PtAuAs₂ (P3̄m1, trigonal) | r²SCAN | V/N: 19.2 Å³ per atom